Simulation summary

## adsorbed N(CH3)2 on RhAl(110) (mixed Al/Rh termination, Al precoverage 11.9 nm⁻²), cell cross-section 1.01 nm^2
r2SCAN+rVV10//rev-vdW-DF2 results
remark: the same calculation in rev-vdW-DF2 missed its lab check on clean surfaces
ΔE_form with CH4, NH3 and H2 gases as the energy reference: 0.44 eV
change in adsorption energy relative to the clean surface (positive = weaker binding): -1.05 eV

## OsAl (space group Pm-3m), antisite mixing between the sublattices, LRO parameter η = 0.75 (η = 1 perfectly ordered, η = 0 random), spins initialized parallel
r2SCAN on PBEsol geometries results
remark: this functional tends to overestimate metals' moments; relaxed without spin
density of states at the Fermi level: 0.48 states/(eV atom)
excess energy per atom over the defect-free crystal: 0.113 eV/atom